Computed values

Crystal	Space group	System	Functional	Remark	Result
Al₂CdSc	I4/mmm, #139	-	r2SCAN meta-GGA	-	density of states within about 0.4 eV of the Fermi level 0.493 states/eV per atom
Ca2ZrO4	Pbam	(010) surface, 19.6 Å film	r²SCAN+D3(BJ)-ATM	-	surface energy 1.43 J/m²
Al₅MnPd₄	P4/mmm, #123	-	r2SCAN meta-GGA	doubtful	volume 14.2 Å³ per atom
InAl3AsSb3	Cm	(010) surface, 8.7 Å film	DFT-LDA	-	ionization potential 5.10 eV
Sc4IrPt2Zn	R-3m	neutral Sc vacancy (8-fold site), 32-atom cell	HSE06 hybrid DFT	-	density of states within about 0.4 eV of the Fermi level 0.333 states/eV per atom
Ir3Co4	R3m	-	DFT (PBEsol)	-	lowest optical phonon at the zone centre (negative if imaginary) 56.18 cm⁻¹
Ba2LaTaO6	C2/m	In substituting for Ta, 1 in 4	r²SCAN+D3(BJ)	-	net spin moment of the cell 2 μB; largest spin moment on one atom 0.248 μB
BiSb₃Y₄	Pm3̄m, #221	V_{Y}[0] center (next to 6 Sb), 32-atom supercell, referenced to the pure elements	SevenNet-l3i5+D3(BJ) (machine-learned potential)	-	defect formation energy 4.13 eV
Mg2Zn3Te5	I-4m2	(100) surface, 4.4 Å film	HSE06 hybrid DFT	-	theoretical smallest direct gap 3.231 eV
Fe₃Mn₂Ni₂Pt	Pm, #6	Ni_{Mn}[0] center (next to 6 Fe, 3 Mn, 1 Ni and 2 Pt), 32-atom supercell, referenced to the pure elements	r2SCAN meta-GGA	-	defect formation energy -0.15 eV
alpha-Cu₃O₈V₂	P1̄, #2	W_{V} center, substitution level 1/4	r2SCAN meta-GGA	-	substitution energy 0.71 eV
CdO₄SiZn	Cm, #8	V_{Cd}[0] center (6-fold site), supercell of 28 atoms	B3PW91	-	theoretical widest gap near the Fermi level 2.476 eV; largest spin moment on one atom 0.307 μB
Al₄CaPt	P2₁/m, #11	Zn_{Al} center (4-fold site), substitution level 1/16	DFT (PBEsol)	-	density of states within about 0.4 eV of the Fermi level 0.330 states/eV per atom
Bi2SSeI2	Pm	sheet, 2 layers	r²SCAN+rVV10	doubtful	electron affinity 4.44 eV
Ba2Cu4GeSb3	C222	As substituting for Sb (4-fold site), 1 in 9	r2SCAN meta-GGA	-	substitution energy -0.11 eV
CNNbZr	P3m1, #156	V_{Zr}[0] center, supercell of 36 atoms	DFT (PBEsol)	-	density of states within about 0.4 eV of the Fermi level 0.320 states/eV per atom